Simulation summary

1. AuZr$_{2}$ (No. 139): r2SCAN E$_{f}$ -0.5 eV per atom
2. uranyl metavanadate (No. 59): r2SCAN E$_{f}$ -2.7 eV per atom
3. magnesium thiogallate (No. 82): r2SCAN E$_{f}$ -1.1 eV per atom
4. C$_{3}$SnZr$_{4}$ (No. 166): r2SCAN E$_{f}$ -0.9 eV per atom
5. tI32-BaGe$_{3}$: r2SCAN E$_{f}$ -0.3 eV per atom
6. TaReO6 (R3): PBEsol E$_{f}$ -2.1 eV per atom
7. Se$_{2}$SnTe$_{5}$Y$_{2}$ (No. 63): r2SCAN+rVV10 E$_{f}$ -1.0 eV per atom
8. Br$_{5}$ClCsRb (No. 31): r2SCAN+rVV10 E$_{f}$ -1.1 eV per atom
9. gold oxychloride (No. 14): r2SCAN+rVV10 E$_{f}$ -0.3 eV per atom
10. PdSe$_{2}$Te$_{3}$ (No. 164): r2SCAN+rVV10 E$_{f}$ -0.1 eV per atom
11. Cs3Te (I-42m): r2SCAN+rVV10 E$_{f}$ -0.9 eV per atom
12. CdI$_{2}$S$_{3}$Sb$_{2}$ (No. 12): r2SCAN+rVV10 E$_{f}$ -0.4 eV per atom
13. FrRb2GeF7 (P4/mbm): r2SCAN E$_{f}$ -3.0 eV per atom
14. GeMn$_{3}$S$_{4}$ (No. 139): r2SCAN+rVV10 E$_{f}$ -0.8 eV per atom
15. diphosphorus trisulfide (No. 5): r2SCAN+D4 E$_{f}$ -0.2 eV per atom [measured: P2S3 (phase not stated): formation enthalpy -19.2 kcal/mol, or -0.167 eV/atom (298 K)]
16. K3Sb2I7Br2 (C2): r2SCAN E$_{f}$ -1.0 eV per atom
17. SrP3 (C2/m): r2SCAN+rVV10 E$_{f}$ -0.8 eV per atom
18. KP (P212121): r2SCAN+rVV10 E$_{f}$ -0.6 eV per atom
19. AgBr$_{5}$La$_{2}$Se (No. 6): r2SCAN E$_{f}$ -1.9 eV per atom
20. Tc2RuC (P-3m1): r2SCAN E$_{f}$ 0.0 eV per atom
21. CoH$_{6}$Mg$_{2}$ (No. 225): PBE E$_{f}$ -0.2 eV per atom
22. HMgRh (No. 139): r2SCAN E$_{f}$ -0.5 eV per atom
23. Cs$_{2}$H$_{6}$NaY (No. 225): r2SCAN+rVV10 E$_{f}$ -0.4 eV per atom
24. LiNaO$_{6}$SnTe (No. 146): HSE06 E$_{f}$ -1.5 eV per atom